Calculated properties

r2SCAN on HSE06 geometries predicts that Ge on Si's site next to interstitial Cr in diamond cubic Si in Fd-3m (charge +1, spin 5/2, about C2v symmetry, nucleus: Si with 4 Si at 2.35 to 2.36 Å, 4.53 Å from the atom with the most spin, mean of 4 alike) has a ∫(ρ↑ − ρ↓) dV over the atom's Voronoi cell of 0.008 electrons.